Relaxed structures from a DFT study of interstitial H near the interface of amorphous HfO2 on monolayer WS2

They can include metastable forms and reference structures, such as a clean host or a free molecule. Learned potentials proposed many of the starting structures, and made any amorphous part.

A periodic cell (H9Hf46O96S32W16, charge +1), relaxed in HSE06+D3(BJ):
199
Lattice="12.6808 0 0 0 10.9819 0 0 0 19.6542" pbc="T T T"
S 1.328 1.38 1.536
S 4.487 1.384 1.536
S 7.66 1.381 1.519
S 10.848 1.387 1.549
S 2.906 4.12 1.549
S 6.074 4.122 1.521
S 9.266 4.113 1.528
S 12.433 4.115 1.53
S 1.334 6.868 1.518
S 4.478 6.888 1.548
S 7.661 6.872 1.512
S 10.844 6.859 1.503
S 2.921 9.632 1.524
S 6.076 9.627 1.542
S 9.255 9.636 1.533
S 12.439 9.629 1.502
W 10.858 8.696 3.044
W 2.907 0.469 3.091
W 6.08 0.47 3.084
W 9.245 0.475 3.077
W 12.431 0.456 3.085
W 1.327 3.205 3.099
W 4.499 3.213 3.086
W 7.665 3.214 3.066
W 10.847 3.22 3.093
W 2.908 5.956 3.086
W 6.082 5.957 3.067
W 9.249 5.956 3.058
W 12.43 5.955 3.066
W 1.334 8.7 3.061
W 4.497 8.714 3.088
W 7.66 8.698 3.068
S 1.316 1.368 4.64
S 4.497 1.382 4.637
S 7.659 1.392 4.629
S 10.827 1.375 4.634
S 2.921 4.13 4.643
S 6.091 4.136 4.62
S 9.245 4.136 4.624
S 12.428 4.145 4.637
S 1.327 6.876 4.624
S 4.504 6.874 4.623
S 7.668 6.871 4.615
S 10.83 6.871 4.593
S 2.904 9.613 4.632
S 6.089 9.618 4.639
S 9.263 9.593 4.581
S 12.434 9.592 4.601
H 9.028 10.137 6.686
H 11.282 7.428 6.924
H 8.991 3.381 7.174
O 2.571 2.075 7.275
H 4.644 2.817 7.329
H 5.631 6.624 7.289
O 11.91 10.655 7.289
O 12.092 2.576 7.382
O 12.127 7.504 7.376
O 9.164 10.788 7.38
Hf 10.753 1.193 7.567
O 3.677 6.678 7.639
O 5.143 3.591 7.655
O 1.633 4.81 7.675
O 6.418 6.265 7.716
O 8.948 2.796 7.944
O 4.286 9.785 7.853
O 1.886 9.768 7.99
Hf 3.074 0.491 8.341
O 5.184 1.077 8.266
Hf 3.557 4.814 8.326
Hf 1.079 2.867 8.376
O 10.966 4.996 8.363
Hf 12.626 9.269 8.434
O 7.539 8.988 8.496
Hf 0.055 5.819 8.596
Hf 6.692 2.51 8.745
Hf 3.215 8.247 8.69
Hf 5.954 10.201 8.883
O 1.273 7.506 9.083
O 7.496 0.68 9.266
O 1.094 1.123 9.313
Hf 7.167 7.073 9.322
O 9.047 6.406 9.447
O 10.684 8.825 9.425
Hf 9.095 10.048 9.42
O 10.465 0.703 9.461
O 7.419 4.348 9.548
O 2.969 3.274 9.614
Hf 9.58 4.392 9.632
O 5.281 8.127 9.626
O 0.532 4.249 9.9
O 3.69 5.596 10.185
O 3.185 0.163 10.334
O 0.44 9.703 10.38
O 12.165 6.539 10.46
O 5.941 2.512 10.553
O 11.077 3.192 10.612
O 3.036 8.291 10.797
O 5.809 10.567 10.817
O 8.418 8.525 10.865
O 8.525 2.633 11.01
Hf 10.188 7.339 10.964
O 6.468 6.213 11.111
Hf 1.171 0.523 11.221
Hf 0.854 7.929 11.21
Hf 10.296 1.557 11.341
O 8.854 10.916 11.329
O 10.234 5.338 11.392
Hf 4.6 6.995 11.353
Hf 7.091 1.059 11.507
Hf 2.94 4.009 11.501
Hf 6.822 4.154 11.59
Hf 12.177 4.668 11.661
Hf 4.05 10.208 11.899
O 1.499 5.431 11.979
O 1.804 2.309 12.113
O 11.616 8.25 12.135
O 12.041 0.771 12.208
O 4.877 4.254 12.307
O 5.219 8.61 12.528
O 2.089 10.267 12.519
Hf 8.259 9.293 12.794
O 4.598 0.661 13.05
O 9.27 7.401 13.01
O 6.861 2.447 13.073
O 8.177 4.685 13.056
O 1.504 7.898 13.055
O 3.752 6.557 13.172
O 7.16 10.883 13.246
O 9.799 1.704 13.31
O 12.313 3.588 13.383
O 9.956 9.832 13.537
O 2.785 4.04 13.71
O 12.191 6.16 13.672
Hf 1.782 6.086 14.017
Hf 11.053 7.956 14.083
Hf 11.178 0.373 14.161
Hf 1.331 2.606 14.173
O 6.02 5.967 14.219
Hf 8.544 3.038 14.317
Hf 8.056 6.298 14.429
Hf 5.028 7.758 14.381
O 7.185 8.32 14.422
Hf 1.611 9.462 14.413
Hf 5.912 0.907 14.504
Hf 4.641 4.487 14.491
O 12.255 9.602 14.546
O 1.714 0.553 14.696
O 3.563 9.11 14.867
O 4.791 2.515 15.172
Hf 11.572 4.799 15.201
O 10.004 6.196 15.155
O 0.945 4.57 15.344
O 12.446 1.772 15.365
O 1.357 7.547 15.398
O 10.197 3.289 15.472
O 7.82 4.551 15.539
O 3.44 5.848 15.502
O 7.532 1.813 15.569
O 5.707 10.304 15.697
O 10.191 0.552 15.83
O 9.963 8.72 15.899
O 2.268 2.605 16.134
O 5.242 7.814 16.404
O 11.991 6.545 16.452
O 7.854 6.953 16.506
O 5.289 4.528 16.62
Hf 7.072 8.913 16.631
Hf 1.289 0.734 16.743
O 1.649 9.682 16.663
Hf 3.893 9.518 16.883
Hf 11.232 2.099 17.059
Hf 4.235 2.466 17.134
Hf 10.183 7.128 17.14
O 11.836 4.09 17.178
O 8.085 10.538 17.178
O 3.341 0.545 17.332
Hf 1.23 3.995 17.318
Hf 0.833 7.734 17.273
O 12.074 0.14 17.429
Hf 7.209 5.088 17.362
Hf 10.267 10.196 17.373
Hf 7.755 1.571 17.541
Hf 3.806 5.999 17.479
O 3.061 7.924 17.833
O 5.807 1.58 17.944
O 1.639 5.931 17.874
O 0.554 2.224 18.032
O 11.619 8.468 17.962
O 3.253 4.009 18.072
O 9.751 1.286 18.211
O 7.828 3.452 18.167
O 5.648 9.475 18.173
O 9.172 5.675 18.255
O 8.976 8.533 18.279
H 5.826 10.355 18.526
O 5.672 6.082 18.55
H 9.543 4.894 18.671
H 5.834 6.831 19.127
H 8.871 8.409 19.223

A periodic cell (H9Hf46O96S32W16, charge +1), relaxed in HSE06+D3(BJ):
199
Lattice="12.6808 0 0 0 10.9819 0 0 0 19.6542" pbc="T T T"
S 1.284 1.38 1.509
S 4.452 1.385 1.514
S 7.623 1.384 1.507
S 10.803 1.391 1.533
S 2.867 4.127 1.528
S 6.039 4.127 1.504
S 9.223 4.118 1.516
S 12.388 4.121 1.509
S 1.294 6.872 1.501
S 4.441 6.889 1.532
S 7.623 6.876 1.501
S 10.803 6.863 1.491
S 2.882 9.629 1.503
S 6.04 9.629 1.528
S 9.213 9.641 1.525
S 12.395 9.628 1.484
W 9.21 5.96 3.046
W 1.293 8.704 3.044
W 10.816 8.699 3.033
W 2.865 0.469 3.063
W 6.042 0.471 3.069
W 9.205 0.48 3.068
W 12.386 0.457 3.062
W 1.283 3.208 3.07
W 4.462 3.217 3.062
W 7.624 3.217 3.055
W 10.806 3.224 3.076
W 2.869 5.962 3.069
W 6.042 5.959 3.056
W 12.39 5.958 3.051
W 4.457 8.716 3.072
W 7.62 8.7 3.058
S 1.269 1.367 4.604
S 4.454 1.384 4.611
S 7.619 1.395 4.618
S 10.791 1.381 4.619
S 2.879 4.13 4.616
S 6.046 4.136 4.609
S 9.206 4.14 4.61
S 12.391 4.145 4.618
S 1.288 6.881 4.607
S 4.463 6.878 4.609
S 7.629 6.872 4.603
S 10.793 6.873 4.583
S 2.864 9.619 4.612
S 6.048 9.62 4.625
S 9.222 9.597 4.573
S 12.394 9.598 4.585
H 3.107 2.421 6.576
H 9.021 10.146 6.695
H 11.293 7.442 6.925
O 2.489 2.026 7.195
H 9.045 3.428 7.159
H 5.688 6.574 7.279
O 11.916 10.694 7.291
O 12.091 2.598 7.433
O 12.146 7.531 7.359
O 9.168 10.806 7.376
Hf 10.729 1.229 7.57
O 6.572 6.406 7.627
O 1.63 4.761 7.671
O 3.725 6.653 7.666
O 5.192 3.762 7.812
O 8.993 2.839 7.924
O 4.296 9.781 7.89
O 1.909 9.764 7.999
O 5.117 1.074 8.301
Hf 3.102 0.45 8.408
Hf 3.616 4.779 8.368
O 10.999 5.033 8.353
Hf 12.629 9.3 8.417
Hf 1.014 2.934 8.499
O 7.557 9.023 8.517
Hf 0.082 5.858 8.58
Hf 6.551 2.623 8.693
Hf 3.246 8.22 8.698
Hf 5.974 10.229 8.908
O 1.296 7.516 9.081
O 7.47 0.707 9.27
O 1.146 1.119 9.291
Hf 7.203 7.094 9.316
O 9.088 6.434 9.434
O 10.699 8.857 9.415
Hf 9.101 10.083 9.423
O 10.469 0.742 9.462
O 2.932 3.223 9.622
O 7.471 4.372 9.573
Hf 9.603 4.411 9.618
O 5.302 8.107 9.64
O 0.513 4.284 9.918
O 3.724 5.545 10.24
O 3.187 0.132 10.364
O 0.443 9.721 10.364
O 12.192 6.565 10.461
O 5.933 2.553 10.562
O 11.098 3.212 10.624
O 3.054 8.269 10.805
O 5.791 10.577 10.838
O 8.441 8.544 10.869
Hf 10.209 7.362 10.955
O 8.547 2.658 11.062
O 6.501 6.217 11.121
Hf 1.175 0.514 11.227
Hf 0.871 7.959 11.206
O 8.87 10.938 11.331
Hf 10.301 1.581 11.357
O 10.245 5.363 11.389
Hf 4.633 6.979 11.36
Hf 7.103 1.083 11.468
Hf 2.984 3.978 11.53
Hf 6.862 4.164 11.595
Hf 12.177 4.698 11.703
Hf 4.06 10.185 11.939
O 1.522 5.378 12
O 1.819 2.286 12.122
O 11.632 8.269 12.14
O 12.052 0.769 12.209
O 4.912 4.251 12.344
O 5.245 8.6 12.538
O 2.069 10.234 12.51
Hf 8.267 9.302 12.794
O 9.281 7.406 13.013
O 4.552 0.644 13.097
O 6.871 2.441 13.081
O 8.206 4.686 13.076
O 1.508 7.872 13.056
O 3.768 6.553 13.182
O 7.146 10.884 13.213
O 9.822 1.703 13.331
O 12.315 3.57 13.392
O 9.961 9.835 13.546
O 12.186 6.137 13.649
O 2.816 4.012 13.722
Hf 1.81 6.069 14.018
Hf 11.058 7.951 14.079
Hf 11.194 0.367 14.165
Hf 1.342 2.591 14.177
O 6.04 5.965 14.235
Hf 8.555 3.031 14.324
Hf 8.074 6.297 14.436
Hf 5.045 7.749 14.388
O 7.203 8.323 14.43
Hf 1.615 9.441 14.417
Hf 5.927 0.902 14.494
Hf 4.669 4.473 14.503
O 12.263 9.59 14.553
O 1.716 0.535 14.695
O 3.575 9.104 14.859
O 4.816 2.507 15.188
Hf 11.583 4.787 15.203
O 10.02 6.189 15.159
O 0.96 4.558 15.339
O 12.46 1.764 15.374
O 1.373 7.529 15.398
O 10.207 3.284 15.488
O 7.832 4.545 15.55
O 3.456 5.83 15.509
O 7.546 1.802 15.577
O 5.725 10.3 15.695
O 10.209 0.543 15.837
O 9.979 8.713 15.903
O 2.282 2.588 16.134
O 12.008 6.534 16.447
O 5.256 7.811 16.407
O 7.87 6.95 16.515
O 5.307 4.521 16.637
Hf 7.086 8.911 16.628
Hf 1.3 0.72 16.744
O 1.661 9.667 16.661
Hf 3.906 9.508 16.88
Hf 11.245 2.091 17.065
Hf 4.25 2.449 17.143
Hf 10.201 7.119 17.141
O 11.854 4.081 17.182
O 8.102 10.528 17.19
O 3.353 0.53 17.336
Hf 1.247 3.982 17.316
Hf 0.85 7.719 17.274
O 12.09 0.131 17.44
Hf 7.224 5.083 17.369
Hf 10.283 10.186 17.377
Hf 7.768 1.563 17.547
Hf 3.821 5.984 17.485
O 3.075 7.912 17.831
O 1.654 5.916 17.879
O 5.821 1.565 17.959
O 0.571 2.214 18.036
O 11.643 8.453 17.963
O 3.267 3.993 18.076
O 9.764 1.281 18.216
O 7.836 3.445 18.177
O 5.658 9.473 18.171
O 9.193 5.664 18.255
O 9.007 8.524 18.287
H 5.832 10.358 18.515
O 5.686 6.09 18.554
H 9.566 4.878 18.659
H 5.85 6.869 19.09
H 8.908 8.395 19.231

A periodic cell (H9Hf46O96S32W16, net moment 1 μB), relaxed in HSE06+D3(BJ):
199
Lattice="12.6808 0 0 0 10.9819 0 0 0 19.6542" pbc="T T T"
S 1.352 1.383 1.534
S 10.881 1.398 1.516
S 9.258 4.108 1.55
S 12.443 4.115 1.534
S 10.855 6.847 1.503
S 1.351 6.865 1.526
S 7.665 6.872 1.527
S 2.941 9.631 1.536
S 9.268 9.61 1.509
S 12.46 9.622 1.496
S 4.507 1.385 1.561
S 7.657 1.388 1.56
S 2.923 4.123 1.563
S 6.087 4.121 1.552
S 4.493 6.891 1.567
S 6.084 9.64 1.57
W 9.293 0.459 3.011
W 10.872 8.689 3.034
W 2.914 0.469 3.102
W 6.082 0.478 3.132
W 12.445 0.457 3.071
W 1.338 3.205 3.104
W 4.504 3.216 3.111
W 7.664 3.216 3.115
W 10.852 3.215 3.094
W 2.921 5.958 3.102
W 6.09 5.965 3.091
W 9.259 5.957 3.068
W 12.442 5.953 3.071
W 1.347 8.699 3.065
W 4.507 8.714 3.11
W 7.672 8.704 3.079
S 1.313 1.367 4.64
S 10.826 1.364 4.614
S 9.271 4.145 4.642
S 12.434 4.14 4.638
S 6.085 4.155 4.65
S 1.333 6.878 4.633
S 7.686 6.88 4.628
S 10.844 6.875 4.596
S 2.906 9.613 4.646
S 9.286 9.612 4.565
S 12.442 9.596 4.593
S 4.48 1.386 4.664
S 2.92 4.132 4.661
S 4.509 6.876 4.65
S 6.103 9.607 4.664
S 7.576 1.446 4.778
H 6.669 1.936 5.747
H 9.04 10.113 6.692
H 11.257 7.44 6.964
O 2.465 2.042 7.247
H 8.997 3.426 7.169
O 11.859 10.658 7.279
O 12.032 2.577 7.358
O 12.12 7.522 7.378
O 9.114 10.791 7.367
H 6.276 5.438 7.472
Hf 10.698 1.199 7.562
O 1.573 4.773 7.641
O 6.705 6.3 7.581
O 3.611 6.627 7.67
O 5.305 3.892 7.827
O 4.28 9.806 7.848
O 8.916 2.821 7.919
O 1.879 9.787 7.979
Hf 3.067 0.529 8.341
O 5.147 1.103 8.278
Hf 3.572 4.739 8.313
Hf 1.018 2.865 8.357
O 10.979 5.012 8.363
Hf 12.626 9.294 8.425
O 7.534 8.988 8.512
Hf 0.076 5.83 8.59
Hf 6.563 2.606 8.699
Hf 3.224 8.234 8.655
Hf 5.95 10.224 8.873
O 1.264 7.529 9.083
O 7.471 0.685 9.275
O 1.032 1.127 9.322
Hf 7.178 7.058 9.287
O 10.678 8.847 9.429
Hf 9.075 10.062 9.428
O 10.436 0.726 9.459
O 9.078 6.434 9.462
O 2.94 3.217 9.612
O 7.463 4.386 9.596
Hf 9.59 4.412 9.635
O 5.271 8.09 9.596
O 0.534 4.263 9.907
O 3.695 5.542 10.202
O 3.147 0.182 10.346
O 0.42 9.716 10.377
O 12.178 6.552 10.475
O 5.927 2.544 10.561
O 11.081 3.198 10.614
O 3.036 8.29 10.777
O 5.769 10.571 10.805
O 8.43 8.543 10.879
Hf 10.196 7.355 10.962
O 8.529 2.644 11.055
O 6.469 6.222 11.107
Hf 1.155 0.531 11.214
Hf 0.859 7.954 11.201
Hf 10.284 1.57 11.348
Hf 4.596 6.982 11.321
O 8.854 10.928 11.338
O 10.243 5.349 11.4
Hf 7.082 1.069 11.46
Hf 2.947 3.988 11.488
Hf 6.833 4.162 11.593
Hf 12.183 4.676 11.658
Hf 4.022 10.199 11.887
O 1.504 5.404 11.993
O 1.789 2.301 12.125
O 11.622 8.265 12.15
O 12.027 0.772 12.22
O 4.882 4.242 12.326
O 5.201 8.603 12.517
O 2.057 10.24 12.51
Hf 8.258 9.302 12.792
O 9.27 7.404 13.019
O 4.542 0.638 13.073
O 6.854 2.436 13.076
O 8.183 4.686 13.069
O 1.51 7.88 13.052
O 3.757 6.542 13.165
O 7.124 10.876 13.207
O 9.802 1.703 13.327
O 12.304 3.589 13.392
O 9.95 9.836 13.549
O 2.785 4.026 13.714
O 12.189 6.159 13.681
Hf 1.785 6.073 14.01
Hf 11.051 7.952 14.081
Hf 11.179 0.369 14.161
Hf 1.323 2.602 14.168
O 6.023 5.965 14.227
Hf 8.537 3.029 14.314
Hf 8.056 6.297 14.431
Hf 5.021 7.75 14.361
O 7.181 8.323 14.42
Hf 1.605 9.45 14.407
Hf 5.899 0.904 14.476
Hf 4.64 4.48 14.476
O 12.252 9.595 14.559
O 1.704 0.542 14.694
O 3.558 9.102 14.866
O 4.792 2.514 15.17
Hf 11.569 4.791 15.199
O 10.003 6.189 15.162
O 0.944 4.563 15.347
O 12.442 1.767 15.371
O 1.353 7.538 15.397
O 10.19 3.285 15.481
O 7.819 4.546 15.545
O 3.439 5.84 15.499
O 7.525 1.803 15.567
O 5.707 10.311 15.697
O 10.188 0.547 15.836
O 9.957 8.714 15.903
O 2.265 2.594 16.134
O 5.24 7.815 16.391
O 11.991 6.533 16.462
O 7.85 6.95 16.508
O 5.288 4.522 16.627
Hf 7.065 8.911 16.616
Hf 1.285 0.725 16.739
O 1.649 9.674 16.666
Hf 3.892 9.511 16.875
Hf 11.226 2.092 17.06
Hf 4.234 2.46 17.128
Hf 10.182 7.122 17.141
O 11.834 4.081 17.182
O 8.079 10.53 17.189
O 3.34 0.537 17.328
Hf 1.228 3.985 17.316
Hf 0.834 7.726 17.27
O 12.071 0.134 17.436
Hf 7.204 5.083 17.36
Hf 10.263 10.189 17.373
Hf 7.747 1.565 17.534
Hf 3.804 5.989 17.473
O 3.062 7.915 17.829
O 5.803 1.579 17.949
O 1.639 5.922 17.875
O 0.554 2.216 18.035
O 11.622 8.463 17.96
O 3.25 4 18.072
O 9.743 1.283 18.213
O 7.824 3.447 18.167
O 5.646 9.456 18.173
O 9.17 5.669 18.258
O 8.984 8.524 18.282
H 5.828 10.329 18.54
O 5.666 6.088 18.551
H 9.539 4.882 18.664
H 5.825 6.861 19.096
H 8.885 8.411 19.228

A periodic cell (H9Hf46O96S32W16, charge -1), relaxed in HSE06+D3(BJ):
199
Lattice="12.6808 0 0 0 10.9819 0 0 0 19.6542" pbc="T T T"
S 1.526 1.445 1.511
S 7.834 1.441 1.498
S 11.034 1.447 1.504
S 4.675 1.452 1.534
S 6.254 4.189 1.527
S 9.441 4.171 1.502
S 12.624 4.179 1.505
S 1.53 6.928 1.514
S 7.834 6.934 1.51
S 11.028 6.917 1.481
S 3.117 9.69 1.523
S 6.262 9.685 1.541
S 9.442 9.688 1.497
S 12.632 9.68 1.477
S 3.105 4.191 1.552
S 4.667 6.957 1.567
W 9.437 0.525 3.036
W 12.614 0.517 3.045
W 9.433 6.011 3.035
W 12.614 6.014 3.047
W 11.036 8.761 3.018
W 3.093 0.532 3.081
W 6.266 0.531 3.076
W 1.511 3.268 3.079
W 4.687 3.275 3.094
W 7.854 3.272 3.053
W 11.028 3.275 3.057
W 3.095 6.021 3.096
W 6.267 6.02 3.079
W 1.52 8.762 3.051
W 4.685 8.777 3.099
W 7.86 8.765 3.062
S 1.485 1.428 4.608
S 4.682 1.441 4.64
S 7.869 1.439 4.592
S 11.011 1.43 4.594
S 3.095 4.186 4.645
S 6.287 4.189 4.626
S 9.44 4.192 4.604
S 12.601 4.198 4.611
S 1.499 6.94 4.619
S 4.691 6.937 4.643
S 7.869 6.934 4.609
S 11.01 6.933 4.565
S 3.082 9.682 4.631
S 6.289 9.684 4.638
S 9.464 9.669 4.582
S 12.612 9.662 4.577
H 11.315 7.337 6.923
H 7.367 2.291 7.136
O 2.44 1.916 7.234
H 8.302 0.49 7.252
O 12.183 2.552 7.296
O 11.824 10.534 7.277
O 9.128 0.003 7.359
H 6.262 5.439 7.39
O 12.152 7.437 7.383
O 3.531 6.706 7.535
O 1.539 4.746 7.607
O 6.619 6.319 7.567
Hf 10.839 1.212 7.663
H 8.564 2.639 7.682
O 5.135 3.959 7.668
O 4.213 9.707 7.872
O 1.809 9.658 8.002
O 9.469 2.805 8.061
Hf 3.492 4.861 8.228
Hf 2.944 0.379 8.335
O 4.963 1.002 8.314
Hf 1.1 2.826 8.356
O 11.027 5.009 8.426
O 7.484 9.013 8.47
Hf 12.542 9.206 8.46
Hf 6.17 2.587 8.602
Hf 0.083 5.796 8.621
Hf 3.187 8.163 8.736
Hf 5.868 10.166 8.913
Hf 7.135 7.099 9.245
O 1.243 7.461 9.164
O 7.373 0.636 9.281
O 0.988 1.085 9.323
O 8.989 6.351 9.437
O 10.594 8.765 9.391
Hf 9.05 10.079 9.392
O 10.561 0.591 9.547
O 3.002 3.247 9.532
O 7.41 4.195 9.487
Hf 9.541 4.321 9.558
O 5.222 8.058 9.634
O 0.676 4.23 10.021
O 3.517 5.678 10.094
O 3.061 0.082 10.346
O 0.364 9.651 10.409
O 12.099 6.51 10.478
O 5.819 2.505 10.611
O 11.087 3.158 10.592
O 8.363 8.52 10.835
O 5.688 10.546 10.835
Hf 10.11 7.29 10.931
O 3.006 8.233 10.897
O 6.458 6.164 11.007
O 8.502 2.627 11.112
Hf 1.081 0.472 11.226
Hf 0.806 7.874 11.249
O 8.815 10.904 11.307
Hf 7.026 1.061 11.411
Hf 10.245 1.548 11.352
Hf 2.713 4.04 11.358
O 10.168 5.292 11.4
Hf 4.572 6.829 11.4
Hf 6.773 4.122 11.5
Hf 12.092 4.661 11.657
Hf 3.945 10.088 11.874
O 1.402 5.543 11.999
O 1.7 2.302 12.076
O 11.53 8.217 12.136
O 4.75 4.48 12.166
O 11.979 0.755 12.263
O 5.218 8.531 12.484
O 1.988 10.231 12.541
Hf 8.185 9.293 12.752
O 8.072 4.684 13.044
O 9.179 7.385 12.991
O 4.429 0.514 13.12
O 6.733 2.443 13.06
O 1.402 7.897 13.116
O 7.074 10.887 13.177
O 9.744 1.679 13.337
O 3.68 6.589 13.277
O 12.236 3.595 13.384
O 9.87 9.82 13.54
O 2.691 4.04 13.625
O 12.109 6.163 13.719
Hf 1.696 6.082 14.043
Hf 1.251 2.602 14.142
Hf 10.961 7.948 14.06
Hf 11.104 0.351 14.177
O 5.943 5.998 14.22
Hf 8.452 3.021 14.267
Hf 5.814 0.893 14.433
Hf 4.537 4.523 14.408
Hf 7.985 6.283 14.408
Hf 5.004 7.821 14.373
O 7.15 8.33 14.427
Hf 1.528 9.454 14.437
O 12.168 9.573 14.573
O 1.621 0.544 14.696
O 3.484 9.095 14.878
O 4.713 2.542 15.094
Hf 11.484 4.79 15.215
O 9.931 6.209 15.16
O 0.858 4.545 15.337
O 12.368 1.772 15.362
O 1.291 7.53 15.447
O 7.46 1.795 15.534
O 10.105 3.289 15.466
O 7.758 4.539 15.52
O 3.302 5.727 15.541
O 5.661 10.265 15.653
O 10.113 0.544 15.85
O 9.866 8.729 15.923
O 2.203 2.601 16.105
O 5.176 7.8 16.409
O 11.914 6.511 16.512
O 7.778 6.939 16.505
O 5.227 4.513 16.598
Hf 7.016 8.908 16.623
Hf 1.229 0.733 16.737
O 1.58 9.678 16.691
Hf 3.826 9.503 16.884
Hf 11.16 2.087 17.054
Hf 4.181 2.486 17.066
Hf 10.101 7.13 17.143
O 11.766 4.066 17.184
O 8.013 10.531 17.207
O 3.291 0.543 17.29
Hf 1.167 3.984 17.306
Hf 7.138 5.071 17.336
Hf 0.76 7.717 17.304
O 12.009 0.139 17.433
Hf 10.197 10.192 17.398
Hf 7.694 1.569 17.496
Hf 3.735 5.97 17.476
O 2.996 7.904 17.838
O 5.744 1.586 17.884
O 1.567 5.91 17.904
O 0.506 2.216 18.028
O 11.539 8.477 17.97
O 3.189 3.984 18.064
O 9.684 1.285 18.217
O 7.77 3.442 18.15
O 5.577 9.487 18.163
O 9.1 5.668 18.251
O 8.891 8.518 18.299
O 5.603 6.041 18.543
H 5.758 10.371 18.504
H 9.47 4.889 18.672
H 5.751 6.77 19.149
H 8.763 8.346 19.233

A periodic cell (H8Hf46O96S32W16), relaxed in r2SCAN+rVV10:
198
Lattice="12.6808 0 0 0 10.9819 0 0 0 19.6542" pbc="T T T"
S 1.365 1.397 1.53
S 4.515 1.402 1.535
S 7.683 1.398 1.504
S 10.881 1.402 1.529
S 6.098 4.138 1.516
S 9.293 4.124 1.512
S 12.47 4.13 1.519
S 1.371 6.883 1.513
S 4.507 6.901 1.547
S 7.686 6.885 1.495
S 10.878 6.872 1.481
S 2.955 9.648 1.522
S 6.103 9.645 1.536
S 12.477 9.642 1.486
S 9.289 9.655 1.509
S 2.939 4.137 1.553
W 9.28 5.971 3.05
W 10.89 8.709 3.036
W 2.938 0.484 3.104
W 6.108 0.488 3.093
W 9.275 0.491 3.07
W 12.461 0.47 3.082
W 1.357 3.22 3.111
W 4.53 3.228 3.105
W 7.693 3.23 3.068
W 10.877 3.233 3.09
W 2.94 5.971 3.103
W 6.113 5.972 3.076
W 12.461 5.97 3.068
W 1.367 8.715 3.068
W 4.529 8.728 3.1
W 7.693 8.713 3.063
S 7.695 1.407 4.644
S 10.852 1.388 4.643
S 6.125 4.152 4.649
S 9.278 4.154 4.634
S 1.354 6.891 4.649
S 7.707 6.888 4.626
S 10.857 6.886 4.601
S 9.298 9.608 4.585
S 12.46 9.607 4.614
S 1.337 1.38 4.659
S 4.528 1.397 4.67
S 2.951 4.143 4.677
S 12.452 4.16 4.655
S 4.54 6.889 4.651
S 2.935 9.627 4.659
S 6.128 9.633 4.659
H 8.995 10.117 6.706
H 11.219 7.429 7.036
O 2.474 2.021 7.245
H 9.011 3.412 7.173
O 12.055 2.578 7.346
H 5.651 6.538 7.283
O 11.883 10.656 7.291
O 12.111 7.506 7.397
O 9.134 10.8 7.371
Hf 10.714 1.201 7.572
O 1.596 4.762 7.632
O 6.56 6.409 7.597
O 3.72 6.62 7.64
O 5.248 3.782 7.798
O 4.296 9.767 7.841
O 8.94 2.816 7.939
O 1.895 9.757 7.988
Hf 3.088 0.504 8.339
O 5.147 1.068 8.289
Hf 3.593 4.707 8.296
Hf 1.034 2.844 8.362
O 10.998 4.976 8.358
Hf 12.638 9.28 8.43
O 7.549 8.994 8.502
Hf 0.092 5.807 8.584
Hf 6.562 2.606 8.669
Hf 3.249 8.204 8.67
Hf 5.959 10.208 8.882
O 1.301 7.485 9.073
O 7.48 0.681 9.277
O 1.015 1.104 9.32
Hf 7.188 7.057 9.305
O 9.094 6.431 9.41
O 10.681 8.847 9.43
Hf 9.078 10.067 9.426
O 10.454 0.725 9.468
O 2.959 3.188 9.607
O 7.452 4.41 9.573
Hf 9.583 4.394 9.622
O 5.284 8.087 9.623
O 0.579 4.255 9.928
O 3.684 5.554 10.174
O 3.147 0.166 10.342
O 0.434 9.682 10.383
O 5.927 2.546 10.543
O 12.166 6.543 10.454
O 11.102 3.192 10.601
O 3.041 8.277 10.799
O 5.773 10.572 10.817
O 8.41 8.528 10.864
O 8.541 2.659 11.036
Hf 10.192 7.353 10.951
O 6.488 6.224 11.136
Hf 1.147 0.514 11.215
Hf 0.87 7.913 11.2
Hf 10.291 1.571 11.349
Hf 4.602 6.949 11.344
O 8.859 10.924 11.339
Hf 7.086 1.073 11.447
O 10.226 5.341 11.39
Hf 2.912 3.997 11.46
Hf 6.827 4.164 11.575
Hf 12.172 4.675 11.655
Hf 4.019 10.176 11.884
O 1.494 5.449 11.981
O 1.772 2.299 12.113
O 11.615 8.253 12.147
O 12.024 0.756 12.228
O 4.858 4.278 12.295
O 5.228 8.596 12.515
O 2.057 10.239 12.52
Hf 8.238 9.295 12.783
O 9.258 7.393 13.008
O 4.514 0.62 13.085
O 6.834 2.443 13.063
O 8.181 4.682 13.058
O 1.486 7.886 13.065
O 3.74 6.561 13.185
O 7.123 10.883 13.208
O 9.79 1.698 13.329
O 12.288 3.58 13.386
O 9.934 9.828 13.548
O 2.767 4.029 13.698
O 12.174 6.15 13.67
Hf 1.775 6.074 14.018
Hf 11.039 7.939 14.081
Hf 11.161 0.359 14.17
Hf 1.314 2.596 14.163
O 6.009 5.962 14.224
Hf 8.52 3.023 14.308
Hf 8.044 6.289 14.416
Hf 5.024 7.763 14.369
O 7.181 8.323 14.424
Hf 1.594 9.453 14.412
Hf 5.883 0.893 14.474
Hf 4.626 4.475 14.467
O 12.235 9.583 14.582
O 1.7 0.546 14.695
O 3.549 9.103 14.869
O 4.779 2.513 15.157
Hf 11.551 4.783 15.194
O 9.984 6.175 15.156
O 0.928 4.564 15.345
O 12.429 1.767 15.374
O 1.367 7.533 15.41
O 10.171 3.276 15.49
O 7.801 4.534 15.538
O 3.419 5.814 15.511
O 7.511 1.797 15.565
O 5.702 10.297 15.693
O 10.167 0.544 15.843
O 9.903 8.719 15.908
O 2.259 2.602 16.133
O 11.975 6.562 16.425
O 5.239 7.8 16.398
O 7.844 6.934 16.502
O 5.282 4.508 16.632
Hf 7.08 8.898 16.619
Hf 1.274 0.728 16.744
O 1.634 9.677 16.675
Hf 3.89 9.515 16.879
Hf 11.21 2.099 17.066
Hf 4.227 2.471 17.123
Hf 10.157 7.116 17.131
O 11.817 4.1 17.186
O 8.068 10.534 17.201
O 3.336 0.539 17.326
Hf 1.219 3.993 17.316
Hf 0.817 7.735 17.273
O 12.06 0.131 17.438
Hf 7.191 5.077 17.356
Hf 10.246 10.187 17.388
Hf 7.737 1.566 17.533
Hf 3.798 5.994 17.476
O 3.06 7.919 17.835
O 5.792 1.578 17.948
O 1.616 5.931 17.879
O 0.539 2.224 18.04
O 11.589 8.466 17.963
O 3.241 4.005 18.082
O 9.736 1.288 18.227
O 7.819 3.447 18.177
O 5.647 9.442 18.173
O 9.163 5.665 18.258
O 8.933 8.508 18.282
O 5.668 6.106 18.545
H 5.841 10.312 18.555
H 9.54 4.873 18.659
H 5.828 6.925 19.029
H 8.809 8.325 19.218
